{"compound": "hydroxylated (101) face of α-cristobalite SiO2 with 4.9 OH nm⁻² present as single silanols", "system": "band of the wag of CH2 bonded to two C (mixed with the twist of CH2 bonded to two C; 4 modes per cell) at the reacting site after the step O-H* + Ir(EtCp)(cod) → O-Ir(cod)* + EtCpH (cod = 1,5-cyclooctadiene), 1.6 nm² surface cell", "method": "DFT (PBEsol)", "remark": "such values missed their lab check in r2SCAN+rVV10; another conformer than in r2SCAN+rVV10; the product may have lower forms", "intensity-weighted harmonic frequency ΣI_iω_i/ΣI_i [cm⁻¹]": 1286}